Relaxed structures from a DFT study of randomly placed In atoms on Al sites in CuAl2 (I4/mcm); 24.8 per 100 lattice sites, or 37% of the Al sites

They can include metastable forms, forms that only their symmetry keeps from distorting, and reference structures, such as a clean host or a free molecule. Many lattices were held, and may come from another functional. Learned potentials proposed many of the starting structures, and made any amorphous part.

A periodic cell (88 Al, 70 Cu and 52 In atoms), relaxed in PBEsol with the lattice free:
210
Lattice="-12.4945 -6.2476 4.9688 -6.2879 12.5326 -5.0234 -3.1612 -9.409 -12.5614" pbc="T T T"
Cu -9.35 3.233 -16.282
Al -8.42 -1.03 -15.042
In -10.348 0.985 -15.037
Cu -9.501 -3.015 -13.855
Cu -12.517 -0.043 -13.778
Cu -9.397 3.185 -13.765
Al -14.58 -5.071 -12.607
In -11.647 -3.986 -12.631
In -17.929 -3.944 -12.555
Al -13.659 -1.961 -12.564
Al -10.396 -0.917 -12.609
Al -7.42 4.227 -12.56
Al -4.118 -7.261 -12.524
In -8.407 -5.25 -12.5
Al -5.176 -4.277 -12.505
In -7.198 -2.182 -12.536
Al -19.919 -1.931 -12.528
Al -16.663 -0.916 -12.511
Al -14.661 0.965 -12.482
Al -8.41 1.063 -12.534
Al -11.506 2.133 -12.503
Al -10.432 5.181 -12.508
Cu -9.384 -9.53 -11.368
Cu -6.204 -6.321 -11.283
Cu -18.944 -6.201 -11.286
Cu -12.599 -6.128 -11.322
Cu -9.419 -3.124 -11.29
Cu -15.626 -2.983 -11.333
Cu -6.234 0.04 -11.294
Cu -12.561 0.082 -11.344
Cu -9.438 3.063 -11.307
Al -16.623 0.955 -10.169
Al -10.511 -11.444 -10.055
In -11.517 -8.383 -10.052
In -16.692 -5.188 -10.078
Al -10.488 -5.171 -10.077
In -11.62 -2.106 -10.068
Al -5.257 -2.12 -10.089
Al -17.804 -2.041 -10.113
Al -14.651 -0.93 -10.1
In -8.514 -0.88 -10.066
Al -10.565 1.115 -10.082
Al -13.504 2.114 -10.093
Al -7.356 2.12 -10.053
In -8.557 5.289 -10.054
Al -7.448 8.228 -10.051
In -13.598 -10.427 -10.027
In -7.204 -10.364 -10.001
Al -17.753 -8.284 -9.987
Al -5.11 -8.307 -9.979
In -14.681 -7.293 -10.011
In -8.378 -7.291 -9.993
In -4.061 -5.355 -9.996
Al -13.656 -4.155 -10.049
Al -7.144 -4.079 -10.003
Al -19.828 -4.048 -10.039
Al -20.814 -1.069 -10.045
Al -11.579 4.07 -10.042
Cu -15.778 -9.429 -8.765
Cu -18.883 -6.215 -8.828
Cu -12.595 -6.165 -8.795
Cu -15.561 -3.056 -8.849
Cu -9.34 -3.1 -8.81
Cu -18.869 -0.008 -8.847
Cu -12.551 0.062 -8.83
Cu -6.323 0.061 -8.843
Cu -9.531 3.037 -8.818
Cu -15.555 3.05 -8.831
Cu -6.306 6.286 -8.836
Cu -12.453 -12.496 -8.75
Cu -9.401 -9.545 -8.744
Cu -6.184 -6.345 -8.734
Al -5.256 2.066 -7.729
In -17.877 -3.979 -7.563
Al -7.285 -2.14 -7.59
Al -13.622 -1.964 -7.61
In -4.224 -1.064 -7.6
In -16.592 -0.897 -7.597
Al -8.504 0.985 -7.629
Al -14.502 1.1 -7.625
In -17.733 2.084 -7.553
Al -11.568 2.081 -7.592
Al -13.481 4.083 -7.578
In -7.295 4.064 -7.571
Al -10.477 5.215 -7.619
Al -14.657 -11.535 -7.494
Al -11.501 -10.45 -7.508
Al -13.539 -8.468 -7.469
Al -7.125 -8.5 -7.467
Al -16.672 -7.258 -7.512
In -10.395 -7.252 -7.519
Al -14.715 -5.258 -7.539
Al -2.157 -5.342 -7.54
In -8.295 -5.192 -7.53
Al -5.283 -4.19 -7.513
In -11.557 -4.029 -7.523
Al -10.395 -0.958 -7.515
Al -8.486 7.213 -7.521
In -7.3 10.376 -7.446
Cu -12.519 -0.028 -6.354
Cu -6.458 -0.044 -6.383
Cu -9.524 3.083 -6.351
Cu -15.522 3.151 -6.355
Cu -12.662 6.27 -6.356
Cu -12.502 -12.497 -6.292
Cu -9.296 -9.529 -6.309
Cu -15.635 -9.351 -6.32
Cu -12.648 -6.315 -6.3
Cu -6.136 -6.33 -6.26
Cu -3.162 -3.351 -6.288
Cu -15.623 -3.111 -6.339
Cu -9.342 -3.04 -6.276
Cu -18.818 -0.031 -6.308
Cu -6.477 6.321 -6.262
Cu -9.496 9.33 -6.281
Al -14.744 -7.232 -5.199
Al -16.652 -5.249 -5.151
Al -10.4 0.906 -5.21
Al -14.714 5.288 -5.179
Al -13.624 -10.523 -5.095
In -13.423 -4.009 -5.098
Al -17.834 -2.15 -5.096
Al -11.362 -1.993 -5.061
Al -14.611 -0.997 -5.103
Al -8.456 -1.021 -5.061
Al -16.544 0.947 -5.083
In -4.257 1.031 -5.072
Al -13.659 1.917 -5.131
In -7.378 2.067 -5.066
In -11.663 4.038 -5.112
In -17.775 4.119 -5.112
In -10.394 7.164 -5.092
In -11.548 -8.509 -5.034
In -8.385 -7.261 -5.018
Al -4.267 -5.243 -5.005
Al -10.38 -5.149 -4.969
In -5.404 -2.26 -5.043
In -2.14 -1.058 -4.994
In -5.284 4.133 -5.019
Al -8.406 5.203 -5.001
Al -7.313 8.404 -5
Al -7.351 -4.253 -4.938
Cu -15.72 -3.109 -3.893
Cu -12.545 -0.099 -3.869
Cu -15.583 3.102 -3.86
Cu -12.582 6.297 -3.856
Cu -15.651 -9.441 -3.836
Cu -6.208 -6.288 -3.761
Cu -12.339 -6.223 -3.811
Cu -9.373 -3.128 -3.802
Cu -6.431 -0.061 -3.774
Cu -9.384 3.193 -3.803
Cu -6.432 6.345 -3.756
Cu -9.381 9.359 -3.794
Cu -3.185 -3.339 -3.75
Cu -3.055 3.069 -3.734
Al -10.373 -1.045 -2.653
In -13.53 -8.383 -2.628
In -14.591 -5.25 -2.62
Al -11.44 -4.099 -2.569
Al -7.317 -2.159 -2.564
Al -13.509 -2.142 -2.629
In -16.598 -0.944 -2.623
Al -8.472 0.903 -2.586
Al -14.578 1.039 -2.641
In -11.487 2.041 -2.647
In -17.763 2.11 -2.604
In -13.543 4.188 -2.56
Al -7.306 4.181 -2.585
Al -10.391 5.332 -2.559
In -14.71 7.278 -2.574
Al -10.249 -7.169 -2.539
Al -8.365 -5.222 -2.524
Al -5.349 -4.164 -2.525
In -4.109 -0.953 -2.511
Al -1.972 1.131 -2.464
Al -5.29 2.139 -2.472
Al -16.732 5.237 -2.544
In -4.081 5.296 -2.502
Al -8.426 7.324 -2.512
In -11.619 8.522 -2.539
Cu -12.631 -0.084 -1.371
Cu -12.363 -6.123 -1.304
Cu -9.332 -3.161 -1.341
Cu -15.555 -3.107 -1.349
Cu -6.301 -0.045 -1.307
Cu -15.723 3.226 -1.293
Cu -9.441 3.22 -1.348
Cu -12.428 6.313 -1.266
Cu -3.059 3.042 -1.22
Al -7.262 -4.142 -0.154
Al -10.302 -5.26 -0.129
In -11.544 -2.213 -0.144
Al -5.323 -2.205 -0.058
Al -14.523 -1.183 -0.072
Al -8.197 -1.2 -0.081
In -10.334 0.873 -0.081
Al -4.229 1.084 -0.064
In -7.324 2.121 -0.12
Al -13.564 -4.186 -0.04
In -16.575 0.969 -0.013
In -13.491 2.194 -0.048
Al -17.766 4.226 0.016
In -2.186 -0.861 0.063
Cu -12.453 -6.177 1.212
Cu -9.267 -3.114 1.151
Cu -12.698 -0.052 1.238
In -11.514 -4.034 2.47
Al -13.61 -2.056 2.515
Cu -12.416 -6.215 3.779

A periodic cell (88 Al, 70 Cu and 52 In atoms), relaxed in PBEsol with the lattice free:
210
Lattice="-3.0792 -3.2237 -12.6217 -3.045 -15.6034 2.3881 -15.5485 3.2144 2.5648" pbc="T T T"
Cu -6.148 -6.413 -11.366
Cu -9.3 -3.22 -11.381
Cu -3.042 -3.299 -11.339
In -7.096 -16.635 -10.166
Al -10.446 -11.38 -10.173
Al -7.117 -10.375 -10.178
Al -11.387 -8.448 -10.173
Al -8.274 -7.371 -10.183
Al -10.287 -5.323 -10.152
Al -13.539 -4.322 -10.156
In -7.124 -4.233 -10.159
In -8.323 -13.532 -10.146
Al -5.167 -8.432 -10.098
Al -4.009 -5.328 -10.069
In -11.54 -2.327 -10.121
Al -14.604 -1.026 -10.084
In -5.131 -2.19 -10.009
Al -17.505 -1.987 -10.034
Cu -9.303 -9.479 -8.954
Cu -9.369 -15.741 -8.948
Cu -12.414 -12.463 -8.942
Cu -6.135 -12.537 -8.912
Cu -15.348 -9.439 -8.884
Cu -12.384 -6.304 -8.917
Cu -6.031 -6.34 -8.884
Cu -9.265 -3.216 -8.857
Cu -15.615 -3.106 -8.86
Cu -18.62 -6.16 -8.819
Cu -3.018 -3.253 -8.822
Al -11.214 -16.834 -7.665
In -13.337 -14.674 -7.683
In -10.27 -13.573 -7.68
Al -14.51 -11.552 -7.71
Al -5.094 -10.531 -7.656
Al -11.357 -10.437 -7.654
Al -13.304 -8.441 -7.746
In -10.259 -7.353 -7.685
Al -4.045 -7.306 -7.664
In -16.502 -7.234 -7.651
Al -16.474 -13.467 -7.622
In -8.232 -11.532 -7.597
Al -20.652 -11.412 -7.584
In -17.68 -10.311 -7.626
In -7.089 -8.484 -7.606
Al -19.736 -8.193 -7.554
In -14.46 -5.201 -7.588
Al -11.219 -4.298 -7.601
Al -5.109 -4.231 -7.581
Al -17.655 -4.076 -7.57
In -13.385 -2.196 -7.591
Al -16.568 -1.032 -7.561
In -10.258 -1.05 -7.618
Al -19.573 -14.679 -7.528
Al -7.064 -14.719 -7.524
In -8.195 -5.321 -7.543
Al -7.085 -2.195 -7.463
Cu -9.158 -15.691 -6.37
Cu -15.61 -15.518 -6.428
Cu -18.605 -12.601 -6.38
Cu -12.377 -12.46 -6.393
Cu -15.525 -9.422 -6.378
Cu -3.101 -3.176 -6.351
Cu -6.161 -12.573 -6.323
Cu -9.262 -9.474 -6.307
Cu -6.035 -6.297 -6.323
Cu -18.671 -6.173 -6.326
Cu -12.297 -6.139 -6.323
Cu -9.174 -3.171 -6.308
Cu -15.651 -3.123 -6.312
Al -5.281 -14.733 -5.155
Al -17.667 -14.644 -5.238
Al -14.484 -13.466 -5.163
Al -16.465 -11.566 -5.202
In -13.372 -10.362 -5.211
Al -7.118 -16.685 -5.102
Al -8.216 -13.592 -5.08
Al -20.673 -13.55 -5.133
Al -10.161 -11.563 -5.086
Al -4.312 -11.31 -5.098
In -19.584 -10.336 -5.085
Al -5.244 -8.43 -5.143
Al -17.617 -8.229 -5.1
In -14.531 -7.175 -5.133
Al -16.674 -5.088 -5.103
Al -4.199 -5.107 -5.099
Al -7.102 -4.151 -5.057
In -11.446 -2.211 -5.059
Al -5.181 -2.193 -5.134
Al -17.684 -2.104 -5.096
Al -8.243 -1.031 -5.056
In -14.659 -0.896 -5.095
In -11.251 -14.621 -5.047
Al -7.148 -10.401 -5.013
In -11.33 -8.326 -5.034
Al -8.241 -7.278 -5.017
Al -10.18 -5.281 -5.05
Al -13.511 -4.184 -5.003
Al -16.73 1.153 -5.023
Cu -9.132 -15.705 -3.859
Cu -15.402 -15.506 -3.943
Cu -18.677 -12.553 -3.904
Cu -12.311 -12.561 -3.858
Cu -6.264 -12.489 -3.871
Cu -3.194 -9.412 -3.86
Cu -15.556 -9.331 -3.875
Cu -18.734 -6.205 -3.85
Cu -6.232 -6.236 -3.868
Cu -9.182 -3.169 -3.852
Cu -3.092 -3.117 -3.869
Cu -9.13 -9.386 -3.833
Cu -12.362 -6.199 -3.796
Cu -15.509 -3.117 -3.812
Cu -12.326 -0.068 -3.764
Al -5.234 -16.654 -2.709
Al -13.263 -14.655 -2.652
In -4.166 -13.559 -2.658
In -16.53 -13.486 -2.678
In -17.738 -10.229 -2.65
Al -7.169 -14.583 -2.64
Al -10.129 -13.452 -2.559
Al -8.256 -11.484 -2.612
In -14.442 -11.449 -2.6
Al -5.294 -10.36 -2.613
In -11.338 -10.336 -2.585
Al -7.173 -8.329 -2.615
In -4.144 -7.281 -2.608
Al -10.132 -7.179 -2.605
In -16.469 -7.053 -2.604
Al -8.235 -5.23 -2.617
In -2.05 -5.193 -2.575
Al -5.099 -4.245 -2.6
In -11.394 -4.055 -2.58
In -17.745 -3.989 -2.573
In -7.06 -2.161 -2.594
Al -16.667 -1.064 -2.642
Al -10.143 -0.956 -2.635
In -4.021 -0.936 -2.595
Al -13.454 -8.213 -2.528
Al -14.436 -5.084 -2.532
Al -1.036 -2.122 -2.507
Al -13.529 -1.986 -2.511
In -14.711 0.952 -2.452
Cu -9.256 -15.516 -1.428
Cu -18.767 -12.493 -1.378
Cu -6.227 -12.472 -1.352
Cu -12.171 -12.582 -1.341
Cu -9.143 -9.352 -1.343
Cu -3.079 -9.423 -1.321
Cu -15.408 -9.227 -1.302
Cu -12.451 -6.266 -1.325
Cu -6.259 -6.163 -1.324
Cu -9.171 -3.085 -1.314
Cu -3.106 -3.101 -1.282
Cu -15.485 -3.029 -1.296
Cu -6.212 0.093 -1.28
Cu -12.481 0.035 -1.238
Al -8.254 -13.483 -0.176
Al -11.295 -14.604 -0.144
In -14.348 -13.565 -0.092
Al -4.221 -11.382 -0.142
Al -7.29 -10.509 -0.144
Al -8.182 -7.339 -0.12
In -2.166 -7.162 -0.064
In -11.317 -1.998 -0.084
Al -8.335 -0.941 -0.073
Al -5.156 -14.531 -0.036
In -16.514 -11.475 -0.03
Al -10.152 -11.495 -0.036
In -13.316 -10.32 0.015
In -5.303 -8.418 -0.01
In -17.622 -8.278 -0.041
In -11.267 -8.278 -0.038
Al -14.466 -7.164 -0.013
In -10.185 -5.283 -0.001
Al -16.472 -5.197 -0.043
Al -4.232 -5.108 -0.019
Al -7.283 -4.248 -0.03
In -13.358 -4.061 0.007
In -5.311 -2.191 -0.021
Al -2.081 -1.024 -0.003
Al -14.524 -0.913 0.027
Al -10.333 1.039 0.104
Al -13.614 2.027 0.084
Cu -6.251 -12.504 1.125
Cu -18.756 -12.49 1.238
Cu -12.267 -12.475 1.195
Cu -9.203 -9.374 1.2
Cu -3.02 -9.409 1.222
Cu -6.216 -6.184 1.216
Cu -9.188 -3.061 1.24
Cu -15.423 -9.129 1.279
Cu -12.38 -6.246 1.29
Cu -15.448 -2.968 1.251
Cu -12.457 0.118 1.288
Al -7.162 -14.564 2.349
In -10.156 -13.384 2.419
Al -8.212 -11.359 2.357
Al -11.369 -10.304 2.43
In -14.627 -11.504 2.545
Al -13.332 -8.319 2.542
Al -16.645 -7.255 2.55
In -14.642 -5.254 2.477
Al -11.38 -4.067 2.512
Al -13.421 -1.977 2.528
In -17.699 -10.241 2.556
Al -10.236 -7.176 2.564
In -16.407 -0.746 2.574
Cu -18.632 -12.495 3.729
Cu -12.465 -12.418 3.705
Cu -15.506 -9.271 3.778

A periodic cell (88 Al, 70 Cu and 52 In atoms), relaxed in PBEsol with the lattice free:
210
Lattice="12.5768 -6.3157 -0.005 -3.0814 -9.3379 12.6015 -3.0546 -9.3048 -12.5702" pbc="T T T"
Cu -2.98 -9.323 -11.345
Al 2.079 -11.392 -10.086
In -0.932 -10.351 -10.05
In 7.344 -14.718 -10.02
In 4.225 -13.43 -10.045
Cu 3.249 -15.564 -8.8
Cu 0.053 -12.467 -8.795
Cu 3.137 -9.502 -8.775
Cu 6.431 -12.495 -8.741
Cu -3.006 -9.248 -8.719
Al -0.928 -14.492 -7.598
In 2.282 -13.335 -7.588
Al 7.465 -16.568 -7.476
Al 5.455 -14.673 -7.513
Al 8.379 -13.641 -7.462
Al 4.379 -11.403 -7.469
Al 7.424 -10.516 -7.496
Al 1.016 -10.312 -7.523
Al -2.053 -11.375 -7.443
Al -0.95 -8.375 -7.446
Cu 6.584 -18.583 -6.311
Cu 3.269 -15.655 -6.306
Cu 6.433 -12.486 -6.265
Cu -0.059 -12.37 -6.308
Cu -3.047 -9.283 -6.257
Cu 3.184 -9.391 -6.23
Cu -0.04 -6.355 -6.209
Al 2.116 -17.593 -5.057
Al 8.572 -17.636 -5.056
In 1.028 -14.585 -5.086
Al -2.066 -13.353 -5.076
In 7.415 -20.845 -5.035
In -0.974 -16.642 -5.002
Al 5.501 -16.503 -5.034
Al 7.46 -14.609 -5
In 4.293 -13.524 -5.032
Al 8.522 -11.628 -4.998
Al 5.267 -10.443 -5.045
Al -0.999 -10.301 -5.029
Al -2.084 -7.264 -4.961
In 2.086 -11.399 -4.95
In 7.271 -8.457 -4.941
Al 0.969 -8.398 -4.938
Al 4.265 -7.336 -4.927
In 2.217 -5.363 -4.902
Al -1.152 -4.344 -4.92
Cu 6.439 -18.572 -3.816
Cu 3.292 -15.731 -3.799
Cu 9.516 -15.601 -3.78
Cu 6.48 -12.583 -3.77
Cu -0.094 -12.406 -3.751
Cu -3.004 -15.561 -3.728
Cu 9.553 -9.532 -3.692
Cu 3.141 -9.229 -3.727
Cu -0.029 -6.281 -3.718
Al 5.489 -20.861 -2.56
Al 4.452 -17.564 -2.588
Al 7.44 -16.557 -2.607
Al 8.566 -13.501 -2.577
In -3.881 -13.252 -2.584
In 2.316 -19.569 -2.502
Al -5.081 -16.558 -2.476
Al 1.106 -16.594 -2.502
Al 5.439 -14.693 -2.543
Al -0.89 -14.596 -2.505
In 2.151 -13.544 -2.476
In 4.255 -11.428 -2.49
Al -1.9 -11.199 -2.532
In 7.321 -10.363 -2.461
Al -0.989 -8.295 -2.517
Al 2.086 -7.249 -2.478
Al 4.15 -5.286 -2.507
Al -1.891 -17.613 -2.431
Al 10.507 -11.578 -2.436
Al 0.944 -10.196 -2.444
Al 11.636 -8.534 -2.364
Al 5.208 -8.293 -2.449
Al 8.378 -7.392 -2.379
Al 0.999 -4.161 -2.432
Cu 6.414 -18.61 -1.335
Cu -2.959 -15.69 -1.253
Cu 3.271 -15.68 -1.307
Cu 6.382 -12.548 -1.273
Cu 0.006 -12.402 -1.27
Cu -3.002 -9.302 -1.302
Cu 0.037 -6.238 -1.265
Cu 3.156 -21.866 -1.221
Cu 0.056 -18.688 -1.245
Cu 9.548 -9.425 -1.217
Cu 3.118 -9.279 -1.246
Cu 6.395 -6.31 -1.246
Cu 3.116 -3.198 -1.248
Al 1.136 -20.759 -0.055
In 7.45 -20.838 -0.068
In 4.225 -19.631 -0.055
Al 8.476 -17.634 -0.118
Al 5.314 -16.647 -0.118
In 7.381 -14.676 -0.095
Al 4.342 -13.624 -0.128
Al -2.033 -7.198 -0.095
In 5.431 -22.847 0.043
Al -1.963 -19.719 -0.017
Al -3.987 -17.691 0.013
Al 2.032 -17.549 -0.034
Al -0.886 -16.581 -0.038
Al 0.986 -14.668 -0.026
In -2.103 -13.408 0.014
In 2.235 -11.519 -0.016
Al 8.573 -11.546 -0.032
Al -0.922 -10.284 -0.048
Al 5.402 -10.259 -0.017
Al 7.42 -8.38 0.021
Al 1.001 -8.292 -0.023
Al 10.467 -7.362 -0.021
In 4.095 -7.101 0.007
Al 8.449 -5.372 -0.04
Al 2.011 -5.141 -0.028
Al -0.992 -4.166 -0.041
In 5.305 -4.128 0.022
Al 0.987 -2.238 -0.041
Cu 3.157 -15.621 1.148
Cu 6.467 -18.755 1.227
Cu 0.116 -18.717 1.223
Cu 6.37 -12.354 1.173
Cu -2.909 -9.362 1.193
Cu 9.478 -9.448 1.228
Cu 3.11 -9.249 1.245
Cu 0.038 -6.193 1.211
Cu 3.122 -3.178 1.247
Cu 3.269 -21.845 1.256
Cu -3.051 -15.594 1.281
Cu -0.018 -12.447 1.266
Cu 6.417 -6.318 1.256
Al 1.058 -16.562 2.45
In 8.594 -13.41 2.441
Al -2.079 -11.475 2.446
Al 7.472 -10.417 2.383
Al -1.004 -8.161 2.37
Al 8.408 -7.4 2.439
In 2.222 -19.734 2.516
In -1.965 -17.664 2.491
In 4.28 -17.679 2.473
In 7.434 -16.639 2.472
Al -0.914 -14.618 2.485
In 5.309 -14.554 2.502
In 2.099 -13.567 2.487
Al -4.074 -13.471 2.525
In 4.194 -11.427 2.478
Al 10.666 -11.397 2.462
In 0.918 -10.206 2.531
In 11.704 -8.486 2.506
In 5.373 -8.443 2.526
Al 2.105 -7.18 2.469
Al 1.166 -4.244 2.484
Al 5.406 -20.9 2.585
Al -5.147 -16.582 2.559
Al 4.087 -5.299 2.573
Cu -2.919 -9.371 3.722
Cu 9.548 -9.387 3.737
Cu 0.087 -6.15 3.722
Cu 6.314 -18.824 3.791
Cu -3.109 -15.607 3.769
Cu 0.012 -12.514 3.793
Cu 6.296 -12.371 3.797
Cu 3.163 -9.22 3.809
Cu 3.186 -15.581 3.852
In 7.31 -21.014 5.049
In 8.495 -11.491 5.013
In 7.354 -8.432 5.01
Al 1.213 -8.118 4.951
In -1.965 -7.238 5.045
Al 4.14 -7.175 4.989
Al -0.874 -4.036 4.996
In 2.253 -17.761 5.057
In 8.505 -17.79 5.06
Al 5.26 -16.73 5.1
In -0.847 -16.56 5.109
In 7.33 -14.666 5.09
Al 1.187 -14.511 5.15
Al 4.268 -13.555 5.108
In -2.032 -13.536 5.061
In 2.28 -11.529 5.097
Al 5.221 -10.418 5.151
In -0.791 -10.245 5.175
Cu 6.249 -12.445 6.335
Cu 3.243 -9.359 6.299
Cu 0.121 -6.114 6.265
Cu 6.316 -18.847 6.358
Cu 3.138 -15.538 6.366
Cu 0.179 -12.505 6.404
Cu -3.031 -9.247 6.416
Al 4.158 -11.524 7.608
In 7.286 -10.259 7.587
In 7.377 -16.704 7.692
In 5.27 -14.592 7.654
Al 2.228 -13.49 7.694
Al 8.45 -13.526 7.678
In -2.147 -11.612 7.7
Al 1.11 -10.393 7.664
Al -0.902 -8.354 7.683
Cu 3.163 -9.431 8.819
Cu 3.126 -15.583 8.929
Cu 0.192 -12.515 8.901
Cu 6.371 -12.481 8.865
Cu -3.012 -9.256 8.894
In 7.311 -14.727 10.137
Al 2.226 -11.509 10.075
In -0.822 -10.299 10.149
Al 4.152 -13.465 10.165
Cu -3.042 -9.453 11.386
